DFT results

r2SCAN+rVV10 gives GeH4 adsorbed on the clean TiN(100) surface (adsorbed without dissociation, 0.86/nm²) (remark: the program warned about an electronic state) a shortest adsorbate–surface H–Ti distance of 2.34 Å and a maximum change in Ge–H bond length upon adsorption of 0.017 Å.
rev-vdW-DF2 predicts that Ta(NMe2)5 adsorbed on bare C54-TiSi2(001) (adsorbed without dissociation, 0.64/nm²) (remark: the thin slab distorts; the surface is metastable, as it has a lower form; at best metastable, as a reacted form is lower in r2SCAN+rVV10) has a shortest adsorbate–surface H–Ti distance of 2.19 Å.